Calculated properties

Q: What does r2SCAN+rVV10 give for ordered Ba$_{0.8}$Sr$_{0.2}$Cl$_2$ (I4/m, #87)?
A: The distance to the next valence band is 0.00 eV.